compound  symmetry  case  functional  remark  result
tetragonal TiPtPdAu  I-4m2  -  GGA-PBEsol  -  density of states N(E) averaged over approximately EF ± 0.4 eV 0.450 states/eV per atom
orthorhombic HfBiSb  Pma2  m/n superlattice, m = 2, n = 2  GGA-PBEsol  doubtful  density of states N(E) averaged over approximately EF ± 0.4 eV 0.359 states/eV per atom
orthorhombic Sn6TeSe  Pmm2  m/n superlattice, m = 2, n = 2  r²SCAN  doubtful: differences from other cells or methods may come from unequal k-meshes, smearings or other settings  density of states N(E) averaged over approximately EF ± 0.4 eV 0.364 states/eV per atom
orthorhombic Sr2CdSi  Amm2  -  LDA  -  density of states N(E) averaged over approximately EF ± 0.4 eV 0.734 states/eV per atom
cubic AuZn2  Fm-3m  -  optPBE-vdW  -  density of states N(E) averaged over approximately EF ± 0.4 eV 0.368 states/eV per atom
tetragonal HfCu  P4/nmm  -  GGA-PBEsol  -  density of states N(E) averaged over approximately EF ± 0.4 eV 0.520 states/eV per atom; highest zone-center phonon frequency of the computed cell 179.8 1/cm
orthorhombic Nb5Cr  Cmmm  -  r²SCAN  -  density of states N(E) averaged over approximately EF ± 0.4 eV 1.203 states/eV per atom
A15 Mo3Sn  Pm-3n  -  TPSS  -  density of states N(E) averaged over approximately EF ± 0.4 eV 0.580 states/eV per atom